LuTi7N8 (Fm-3m) was studied in DFT (r2SCAN), where its net spin moment equals 0.0 μB per atom.

InSnS2Cl (Pnma) was studied in r²SCAN+rVV10, where its net spin moment equals 0.0 μB per atom.